Calculated properties

GGA-PBEsol run on NiPt3S4 in Fmmm, orthorhombic finished: volume = 18 Å³ per atom
r²SCAN run on Sc4RhPt2Pd in R-3m, rhombohedral, Zn at the Pt position, on 1 of 8 sublattice sites finished: lattice constant a = 4.624 Å, lattice constant c = 22.66 Å, mean distance from the doped site to its 8 nearest neighbours = 2.851 Å, change in volume per atom = 0.271 %
HSE run on BaIrP in Cmce, orthorhombic finished: theoretical band gap = 0.0 eV
HSE run on Cd5SSe4 in I-4, tetragonal, neutral vacant Cd site (next to 1 S and 3 Se), periodic cell with 30 atoms finished: theoretical widest gap near the Fermi level = 1.335 eV, theoretical gap between filled and empty levels = 0.000 eV, largest spin moment on one atom = 0.410 μB